| Formula | Space group | Method | Frequency of the strongest IR mode [cm⁻¹] | Intensity of the strongest infrared line [km/mol] | Total infrared absorption intensity [km/mol] | Highest LO frequency of the IR-active modes [cm⁻¹] |
|---|---|---|---|---|---|---|
| double perovskite La2FeCrO6 | P2_1/c, No. 14 | r2SCAN+U and HSE06 | 382 | 1140 | 10628 | 678 |
| Ruddlesden–Popper Ba3Sn2O7 | - | DFT-r2SCAN | 255 | 2838 | 9065 | 687 |
| Br5 Cd1 Cs3 | I4/mcm, No. 140 | r2SCAN+rVV10 and r2SCAN | 186 | 133 | 475 | 206 |
| CdCl2-type cadmium bromide | R-3m, No. 166 | r2SCAN+rVV10 and r2SCAN | 113 | 217 | 256 | 183 |